First-principles data

PBEsol on HSE06 geometries gives a pair made of a substitutional Zn dopant and a substitutional Zn dopant in elemental silicon (charge +1, spin 1/2, about C2h symmetry, nucleus: Si with 4 Si at 2.35 to 2.36 Å, 5.9 Å from the atom with the most spin, mean of 4 alike) (remark: probably depends on the cell's size; sensitive to the k-mesh) a net spin on the atom (in its Voronoi cell) of 0.007 electrons. PBEsol on HSE06 geometries gives a carbon–silicon divacancy in 4H-carborundum (4H polytype, charge 0, spin 1, on the hexagonal site of Si and the quasi-cubic site of C, about Cs symmetry, nucleus: Si with 4 C at 1.83 to 1.91 Å, 1.83 Å from the atom with the most spin, mean of 2 alike, the highest in isotropic coupling's size of 3 such) (remark: the ground state is unsure) a net spin on the atom (in its Voronoi cell) of 0.011 electrons.